First-principles data

triclinic C26H10F2N4S2 [P-1] (at p = 3 GPa) was studied in r2SCAN+D3(BJ) (remark: doubtful: the cell isn't fully relaxed), where its harmonic mean of the directional hole effective masses equals 1.281 m_0. rhombohedral Lu2CCl2 [R-3m] (at p = 3 GPa) was studied in r2SCAN+D3(BJ) (remark: doubtful), where its harmonic mean of the directional hole effective masses equals 0.913 m_0. ICl3 [P-1] (at 1.5 GPa) was studied in DFT-LDA, where its harmonic mean of the directional hole effective masses equals 1.998 m_0. C6Al2Cl10N2S4 [P-1] (-1% uniaxial strain along [001]) was studied in DFT-LDA (remark: doubtful), where its harmonic mean of the directional hole effective masses equals 2.458 m_0. tetragonal KAu2P [I-42d] (under biaxial strain of +0.75% in the (001) plane) was studied in r2SCAN meta-GGA, where its harmonic mean of the directional hole effective masses equals 0.346 m_0, its strain-induced change in total energy equals 0.208 meV atom⁻¹ and its ⟨σ_∥⟩ (tension positive) equals 0.169 GPa. Within SOGGA, CN2OS2 [P212121] (remark: doubtful) is found to have a harmonic mean of the directional hole effective masses of 6.787 m_0. monoclinic Cs2Hg2Br2I3Cl [Pm] (-0.8% [001] uniaxial strain) was studied in SOGGA (remark: doubtful), where its harmonic mean of the directional hole effective masses equals 2.053 m_0. Within TASK, trigonal PbZnS2O8 [P-3] (constrained to the BaZnS2O8 lattice) (remark: doubtful) is found to have a harmonic mean of the directional hole effective masses of 2.270 m_0. tetragonal Ag2UO4 [I4/mmm] was studied in revTPSS, where its harmonic mean of the directional hole effective masses equals 1.183 m_0. Within r2SCAN+D3(BJ), monoclinic HfZrPtS3Se3 [Cm] is found to have a harmonic mean of the directional hole effective masses of 0.528 m_0 and a 50th-percentile optical transition energy of 3.381 eV. hexagonal Cs2AgAuSe2 [P-6m2] was studied in HSE12 (remark: doubtful: the gap is so narrow that the bands may be inverted), where its harmonic mean of the directional hole effective masses equals 0.062 m_0. tetragonal Sr2Y2O5 [P4/mmm] was studied in HSE06 hybrid DFT (remark: doubtful), where its harmonic mean of the directional hole effective masses equals 1.247 m_0. H8TiP2F6 [P-3m1] was studied in SG4 (remark: doubtful), where its harmonic mean of the directional hole effective masses equals 8.496 m_0. rhombohedral Sr3Bi2Te6 [R-3m] was studied in DFT-LDA, where its harmonic mean of the directional hole effective masses equals 0.792 m_0. Y6ScBN8 [P2/m] was studied in r2SCAN meta-GGA, where its harmonic mean of the directional hole effective masses equals 0.428 m_0. Within DFT (PBEsol), orthorhombic CsAuZnSe2 [Cmme] is found to have a harmonic mean of the directional hole effective masses of 0.614 m_0, a modulus of rigidity (Hill average) of 9.69 GPa, an E_Hill of 25.48 GPa, a Poisson's ratio (Hill) of 0.315 and a longitudinal sound velocity v_l (polycrystalline) of 2.336 km/s. tetragonal Al2SnTe [I-42d] (constrained to the Al2SnSe lattice) was studied in LAK, where its harmonic mean of the directional hole effective masses equals 0.246 m_0. triclinic C6H22Br4N2Sn [P-1] was studied in r2SCAN+D3(BJ) (remark: doubtful), where its harmonic mean of the directional hole effective masses equals 2.921 m_0. Within LMBJ, tetragonal Cs2TeO4 (caesium tellurate) [I4/mmm] is found to have a harmonic mean of the directional hole effective masses of 2.029 m_0. Within r2SCAN+D3(BJ), PdTe2Br6 [P-1] is found to have a harmonic mean of the directional hole effective masses of 1.570 m_0. triclinic C32H30O8S2 [P-1] (at p = 0.5 GPa) was studied in vdW-DF-cx, where its harmonic mean of the directional hole effective masses equals 5.385 m_0. Ag2CuF4 [Cmce] was studied in r2SCAN meta-GGA, where its harmonic mean of the directional hole effective masses equals 1.740 m_0 and its maximum local spin moment equals 0.715 μ_B. trigonal YTiTaO6 (yttrium titanium tantalum oxide) [P-31c] was studied in rSCAN (remark: doubtful), where its harmonic mean of the directional hole effective masses equals 1.816 m_0. Within r2SCAN+D3(BJ), trigonal Mo2S2SeTe [P3m1] (under biaxial strain of -1% in the (0001) plane) is found to have a harmonic mean of the directional hole effective masses of 1.094 m_0, a strain-induced change in total energy of 3.222 meV atom⁻¹ and a ⟨σ_∥⟩ (tension positive) of -2.450 GPa. monoclinic SnBi4S7 [Cm] (-3% [100] uniaxial strain) was studied in r2SCAN meta-GGA, where its harmonic mean of the directional hole effective masses equals 0.359 m_0, its strain-induced change in total energy equals 2.667 meV atom⁻¹ and its uniaxial stress (+ tensile, − compressive) equals -1.045 GPa. trigonal RbKPb2P2 [P3m1] (constrained to the RbKPb2As2 lattice) was studied in DFT (PBEsol), where its harmonic mean of the directional hole effective masses equals 0.502 m_0. orthorhombic CAuClSe [Cmcm] ((010) plane strained biaxially by -1.5%, remaining dimensions unchanged) was studied in TASK, where its harmonic mean of the directional hole effective masses equals 1.274 m_0. Within r2SCAN+D3(BJ), trigonal SnZnSe2 [P3m1] is found to have a harmonic mean of the directional hole effective masses of 0.317 m_0. Within r2SCAN+rVV10, monoclinic C2H6Hg [P21/c] (remark: doubtful) is found to have a harmonic mean of the directional hole effective masses of 1.960 m_0. triclinic C6Al2Cl10N2Se4 [P-1] was studied in r2SCAN+D3(BJ) (remark: doubtful), where its harmonic mean of the directional hole effective masses equals 4.496 m_0. rhombohedral Ag3AsSe3 [R3c] was studied in mBJ, where its harmonic mean of the directional hole effective masses equals 0.458 m_0. monoclinic BaGe3Te4 [Pm] ((100) plane strained biaxially by +1.5%, remaining dimensions unchanged) was studied in r2SCAN meta-GGA, where its harmonic mean of the directional hole effective masses equals 0.499 m_0, its strain-induced change in total energy equals 2.740 meV atom⁻¹ and its ⟨σ_∥⟩ (tension positive) equals 0.938 GPa.